First-principles data

Compound, Symmetry, Case, Functional, Magnetic moment of the gallium atom in the minimum-energy configuration [μB], Relaxation volume Ω_rel of the lowest-energy state [Å^3], Shortest Ga-Ti distance in the lowest-energy state [angstrom], Shortest Ga-Si distance in the lowest-energy state [angstrom]
Si3Ti5, "P63/mcm, no. 193", diffusion of interstitial Ga, r2SCAN, 0, 15.5, 2.62, 3.00